DFT results

Nb8NiPt3 in I4mm by r2SCAN → bulk modulus 203 GPa
orthorhombic Zn6Ni4SrBa in Amm2, No. 38 by PBEsol → calculated band gap 0.00 eV
AlCuMg2, (0001) slab, about 13 Å thick (on the ordered crystal's own axes), with Ca for the outermost Mg by vdW-DF3-opt2 → calculated band gap 0.00 eV
MnAsSe4, Ti substituting for Mn in a sheet, 25% Ti by PBEsol → density of states within about 0.4 eV of the Fermi level 0.354 states/eV per atom, spin polarisation near the Fermi level 2.41 %, net spin moment of the cell 6.498 μB, largest spin moment on one atom 2.534 μB
SrAgBi in F-43m, (110) surface, 7.5 Å film by HSE06 (remark: doubtful: it includes the strain energy of another functional's geometry) → surface energy 0.48 J/m²
orthorhombic NiEuSi2 in Cmcm, No. 63, (001) slab, 8.0 Å film by CHGNet 0.3.0 (machine-learned potential) (remark: not the ground state) → surface energy 0.84 J/m²
rhombohedral Ni3MgF8 in R-3m, No. 166, atomically thin sheet, 1 layer by PBEsol+DMFT → largest lasting moment of a d shell in the paramagnet 1.932 μB, largest instantaneous moment of a d shell 1.949 μB
trigonal Cu2IrMg3 in P-3m1, No. 164, (10-10) slab, 3.8 Å film by PBEsol (remark: doubtful) → density of states within about 0.2 eV of the Fermi level 0.334 states/eV per atom
cubic KRbCl2 in Fm-3m, No. 225, sodium substituting for rubidium, 1 in 8 by PBEsol → calculated widest gap near the Fermi level 4.761 eV, calculated gap between filled and empty levels 4.761 eV
Mg3RhAg in Cmcm, neutral Rh vacancy, 30-atom cell by r2SCAN → mean outward shift of the defect site's first shell of neighbours 0.028 Å, largest shift of a host atom 0.081 Å
tetragonal AlNiSc2 in P4/mmm, No. 123, (110) slab, 6.8 Å film by r2SCAN → mean distance to the nearest neighbour 2.723 Å, distance between the film's outermost nuclei 4.685 Å, shortest distance between two atoms 2.522 Å
tetragonal Ti6CN2 in P42/mnm, No. 136, (001) slab, 18.2 Å film by HSE06 → work function 3.01 eV
monoclinic Ga2InAs2Sb in Cm, No. 8, (010) slab, 6.3 Å film by r²SCAN+D4 → ionization energy 5.08 eV
tetragonal AlGa3Ir4Ca2 in P-4m2, No. 115, neutral gallium vacancy defect (4-fold site), 30-atom cell by vdW-DF3-opt1 → density of states within about 0.4 eV of the Fermi level 0.478 states/eV per atom
tetragonal RuNiCaGe2 in I-4m2, No. 119, neutral nitrogen at an interstitial site, 25-atom cell, from the pure elements by LDA (remark: doubtful: it includes the strain energy of another functional's geometry) → formation energy -0.14 eV
orthorhombic Co5Fe2Ge in Pbam, No. 55, (100) slab, 4.9 Å film by r2SCAN → magnetic moment 1.85 μB per atom